Computed values

Ca-doped zincblende AlN (12.5% cation substitution) with charge-compensating vacancies on 4.17% of the N sites (σ = 0, single SQS configuration, Al42Ca6N46) was studied in HSE06 on r2SCAN+rVV10 geometries (remark: this method missed its lab check), where its theoretical band-gap energy (counting any defect levels) equals 2.0 eV.
perovskite BaZrO3 with 1 Mg for Zr and 1 O vacancy in 8 formula units (lowest arrangement found, stress-free, space group P4mm) was studied in DD-PBE0 on r2SCAN+rVV10 geometries (remark: not checked against measurements; its symmetry isn't settled), where its theoretical band-gap energy equals 4.6 eV.
Within DFT-LDA, Ba3Hf2O7 in the Ruddlesden-Popper structure ((001) film, ε∥ = -2% (biaxial), Ccce) (remark: not checked against measurements) is found to have a theoretical band-gap energy of 3.6 eV.
Within HSE06 on r2SCAN+rVV10 geometries, a bilayer of GaSe-type GaInSe2 (Se-Ga-In-Se from the bottom) on GaSe-type GaInSe2 (Se-In-Ga-Se from the bottom) in AbbA BccB stacking (sites lettered from the bottom, anions in capitals) (remark: not checked against measurements) is found to have a theoretical band-gap energy of 1.9 eV.
Within HSE06 on r2SCAN+rVV10 geometries, aluminum–silicon co-doped tetragonal ZrO2 (P42/nmc), on 6.25% and 3.12% of cation sites respectively, with 1.56% of O sites vacant as compensation (σ = 0, single SQS configuration, Zr29Al2SiO63) (remark: not checked against measurements) is found to have a theoretical band-gap energy (counting any defect levels) of 5.5 eV.
non-polar orthorhombic (Pbcn) HfO2 with La on 3.12% of the cation sites and P on 3.12% of the cation sites (stress-free, one quasi-random Hf30LaPO64 cell) was studied in GGA-PBEsol (remark: not checked against measurements), where its theoretical band-gap energy (counting any defect levels) equals 4.4 eV.
Zn-substituted wurtzite BeO (33.3% cation-site substitution) (σ = 0, single SQS configuration, Be32Zn16O48) was studied in HSE06 on r2SCAN+rVV10 geometries (remark: this method missed its lab check), where its theoretical band-gap energy (counting any defect levels) equals 5.3 eV.
Within optB86b-vdW, a bilayer of GaSe-type Ga2SSe (S-Ga-Ga-Se from the bottom) on HfS2 in AbC AccA stacking (bottom-up stacking notation, uppercase anions, strained into a commensurate 1×1 cell) (remark: not checked against measurements) is found to have a theoretical band-gap energy of 1.0 eV.
Within HSE06 on r2SCAN+rVV10 geometries, monoclinic Hf0.5Zr0.5O2, space group P21/c, doped with holmium (18.8% of cation sites) and containing 4.69% compensating oxygen vacancies (σ = 0, single SQS configuration, Hf13Zr13Ho6O61) (remark: not checked against measurements; 4f levels left out) is found to have a theoretical band-gap energy (counting any defect levels) of 5.2 eV.
Within HSE06 on r2SCAN+rVV10 geometries, wurtzite-type AlN with beryllium substituted on 4.17% and silicon on 4.17% of the cation sites (stress-free, single Al44Be2Si2N48 special quasirandom structure, lowest-barrier path found without constraints for polarization reversal in 48 formula units) is found to have a theoretical band-gap energy (at the transition state) of 4.9 eV.
wurtzite GaN with Ca on 16.7% of the cation sites and Zr on 16.7% of the cation sites ((0001) film at +2% biaxial strain, one quasi-random Ga32Ca8Zr8N48 cell) was studied in GGA-PBEsol (remark: the same calculation in HSE06 missed its lab check), where its theoretical band-gap energy (counting any defect levels) equals 1.2 eV.
Within HSE06 hybrid DFT, polar o-Hf0.5Zr0.5O2 co-doped on the cation sublattice with Sr (6.25%) and Ta (12.5%) (σ = 0, single SQS configuration, Hf13Zr13Ta4Sr2O64) (remark: not checked against measurements) is found to have a theoretical band-gap energy (counting any defect levels) of 5.2 eV.
Within DD-PBE0 on r2SCAN+rVV10 geometries, SrZrO3 (perovskite, 8 f.u. cell, 1 Mg in place of Zr, 2 La in place of Sr) (space group P1, fully optimized lattice, most stable atomic arrangement found) (remark: not checked against measurements) is found to have a theoretical band-gap energy of 5.7 eV.
Sr5Zr4O13 [Cmc21] was studied in DFT-LDA (remark: this method missed its lab check), where its theoretical band-gap energy equals 3.8 eV.
Within HSE06 on r2SCAN+rVV10 geometries, polar orthorhombic (Pca21) ZrO2 with Eu on 6.25% of the cation sites and compensating vacancies on 1.56% of the O sites (stress-free, one quasi-random Zr30Eu2O63 cell) (remark: not checked against measurements; 4f levels left out) is found to have a theoretical band-gap energy (counting any defect levels) of 5.1 eV.
Within HSE06 on r2SCAN+rVV10 geometries, polar orthorhombic (Pca21) Hf0.5Zr0.5O2 with Ti on 12.5% of the cation sites ((001) film at 0% biaxial strain, one quasi-random Hf14Zr14Ti4O64 cell, lowest unconstrained path found for polarization reversal in 32 formula units) is found to have a theoretical band-gap energy (at the transition state) of 4.9 eV.
Mn-substituted wurtzite ZnO (16.7% cation-site substitution) (stress-free, single Zn40Mn8O48 special quasirandom structure, lowest-barrier path found without constraints for polarization reversal in 48 formula units) was studied in HSE06 on r2SCAN+rVV10 geometries (remark: a structure has almost no gap, so the k-mesh may be too coarse; an electronic state is unsure), where its theoretical band-gap energy (at the transition state) equals 1.3 eV.
polar orthorhombic (Pca21) Hf0.5Zr0.5O2 with Ba on 3.12% of the cation sites and Ta on 6.25% of the cation sites (stress-free, one quasi-random Zr15Hf14Ta2BaO64 cell, uniform polarization reversal through the tetragonal structure) was studied in HSE06 on r2SCAN+rVV10 geometries, where its theoretical band-gap energy (at the transition state) equals 5.4 eV.
Ca-doped layered hexagonal ZnO (8.33% of cation sites, layers held flat) (film constrained in plane to the (0001) net of the wurtzite phase, equibiaxial strain +3%, alloy modeled by one Zn44Ca4O48 SQS) was studied in HSE06 on r2SCAN+rVV10 geometries (remark: this method missed its lab check), where its theoretical band-gap energy (counting any defect levels) equals 3.1 eV.
layered hexagonal phase of Al0.75Sc0.25N with silicon on 6.25% of the cation sites and a compensating cation-vacancy concentration of 2.08% of those sites, constrained to stay flat (film constrained in plane to the (0001) net of the wurtzite phase, equibiaxial strain +2%, alloy modeled by one Al32Sc12Si3N48 SQS) was studied in HSE06 on r2SCAN+rVV10 geometries (remark: this method missed its lab check), where its theoretical band-gap energy (counting any defect levels) equals 3.0 eV.
Within DFT-LDA, AlN, layered hexagonal, buckling suppressed by constraint, cation-site dopants In (8.33%) and Y (8.33%) (σ = 0, single SQS configuration, Al40In4Y4N48) (remark: the same calculation in HSE06 missed its lab check) is found to have a theoretical band-gap energy (counting any defect levels) of 2.5 eV.